Task: estimate the r2SCAN meta-GGA result for HgGe(PO₄)₂ (#12).
Answer: average Bader charge of Hg 1.24 e, average Bader charge of Ge 2.71 e, average Bader charge of P 3.90 e and average Bader charge of O -1.47 e

Task: estimate the r2SCAN meta-GGA result for ScZr₃Zn₄ (#123).
Answer: Sc–Zn nearest-neighbor distance 2.86 Å and Zr–Zn nearest-neighbor distance 2.88 Å

Q: What does r2SCAN meta-GGA give for Y₂PdIn₈ (#123)?
A: The volume per atom is 23.8 Å3/atom.

Task: estimate the r2SCAN meta-GGA result for Ti4Fe3Co (Pmmm).
Answer: DOS(E_F) 0.44 per eV per atom

Task: estimate the r²SCAN+rVV10 shifted to the HSE06 gap result for Ba₂PF (#156).
Answer: calculated absorption onset energy minus bandgap 0.13 eV, lowest photon energy with direct absorption coefficient α_dir ≥ 10 μm⁻¹ 2.32 eV, α_direct at λ = 589 nm 3.4 per μm and photovoltaic efficiency limit of a 0.5 μm film from direct optical transitions 21.9 %

Task: estimate the r2SCAN meta-GGA result for YMgRhSi2 (C2/m).
Answer: C11 140 GPa, C12 83.5 GPa, C13 68.0 GPa, C22 193 GPa, C23 55.2 GPa and C33 174 GPa

Q: What does r²SCAN+rVV10 give for C₁₀H₈Cl₄N₂Zn (#2)?
A: The energy spacing of the two uppermost valence bands is 0.07 eV.

Task: estimate the r2SCAN meta-GGA result for Na2ZnPtO4 (P2/m).
Answer: volume per atom 10.9 Å3/atom

Q: What does r2SCAN meta-GGA give for NbWRhIr (I-4m2)?
A: The D(E_F) with spin-orbit interaction is 0.67 per eV per atom and the SOC-corrected cohesive energy is 6.77 eV/atom.

Task: estimate the r²SCAN+U result for CrV₂O₆ (#7).
Answer: bulk-to-shear modulus ratio 2.27, longitudinal wave velocity 7.68 km/s, transverse elastic wave velocity v_t 4.05 km/s, Debye-averaged speed of sound 4.53 km/s, T_Debye 627 K and amorphous limit of the lattice thermal conductivity 1.9 W/(m·K)

Q: What does r²SCAN+rVV10 give for ScBr3 (R-3)?
A: The effective mass of electrons in the (001) plane is 2.8 m0 and the c-axis electron effective mass is 14 m0.

Q: What does r²SCAN+rVV10 give for C₁₀H₁₀CoI (#63)?
A: The shear modulus μ is 6.0 GPa, the Young's modulus E is 15.2 GPa, the Poisson's ratio ν is 0.27, the crystal density is 2.22 g/cm³, the hydrostatic bulk modulus is 10.8 GPa and the A^U is 0.87.

Q: What does r2SCAN meta-GGA give for Cs3Bi2F9 (P321)?
A: The first-order pressure coefficient of the electronic gap is -29.0 meV/GPa, the calculated V(dE_g/dV) is 0.48 eV, the calculated logarithmic volume derivative of the minimum direct bandgap is 1.89 eV and the hydrostatic bulk modulus is 16.6 GPa.

Task: estimate the r2SCAN meta-GGA result for MnPt₂Ag (#123).
Answer: Mn–Pt nearest-neighbor distance 2.68 Å and shortest Ag–Ag distance 2.82 Å

Task: estimate the r2SCAN meta-GGA result for NbVO₅ (#14).
Answer: effective mass m_n* for electrons 15° away from the c axis 0.70 m0, electron effective mass m* along a direction tilted 15° from the reciprocal axis a* 0.82 m0 and electron effective mass along b 1.1 m0

Task: estimate the r²SCAN+rVV10 result for GeSeS (#25).
Answer: 4s orbital population per Ge atom (occupied states) 1.2, VBM-referenced center of mass of the occupied Ge 4s partial DOS -10.79 eV, 4p orbital population per Ge atom (occupied states) 2.2, 4p orbital population per Se atom (occupied states) 4.3, VBM-referenced center of mass of the occupied Se 4p partial DOS -3.24 eV and 3p orbital population per S atom (occupied states) 4.5

Q: What does r2SCAN meta-GGA give for NiSbAs (#10)?
A: The D(E_F) with spin-orbit interaction is 0.38 per eV per atom.

Q: What does r2SCAN meta-GGA give for CaCu5In (R-3m)?
A: The shear modulus μ is 35.8 GPa, the Young's modulus E is 95.8 GPa, the Poisson's ratio ν is 0.34, the crystal density is 7.25 g/cm³, the hydrostatic bulk modulus is 97.5 GPa and the A^U is 0.22.

Q: What does r2SCAN meta-GGA give for ScRhGa (#189)?
A: The K_0 is 131 GPa.

Q: What does r²SCAN+rVV10 give for Cs₂SbHCl₆ (#8)?
A: The VBM-referenced center of mass of the occupied H 1s partial DOS is -6.19 eV, the 3p orbital population per Cl atom (occupied states) is 5.5 and the VBM-referenced center of mass of the occupied Cl 3p partial DOS is -2.38 eV.

Task: estimate the r2SCAN meta-GGA result for La6Pt13Al4 (Im-3m).
Answer: real relative permittivity (n² − k²) at 633 nm -4.4 and absorptive part ε_2 of the complex permittivity for 633 nm light 19

Task: estimate the r2SCAN meta-GGA result for Hf₃WFe₈ (#160).
Answer: calculated band gap 0.00 eV

Task: estimate the r²SCAN+U result for Ca₂Ta₂VO₈ (#15).
Answer: electron band mass 5.30 m0

Q: What does r2SCAN meta-GGA give for MnSn3S6 (P21/m)?
A: The bulk-to-shear modulus ratio is 2.08, the longitudinal wave velocity is 4.04 km/s, the transverse elastic wave velocity v_t is 2.19 km/s, the Debye-averaged speed of sound is 2.44 km/s, the T_Debye is 258 K and the amorphous limit of the lattice thermal conductivity is 0.59 W/(m·K).